At the PBEsol on HSE06 geometries level, Mn on Hf's site in HfSiO4 (I41/amd) (charge +2, spin 5/2, about Cs symmetry) shows a N↑ − N↓ summed over all Hf atoms of -0.01 electrons, a N↑ − N↓ summed over all Mn atoms of 2.75 electrons, a N↑ − N↓ summed over all O atoms of 2.25 electrons and a N↑ − N↓ summed over all Si atoms of 0.01 electrons.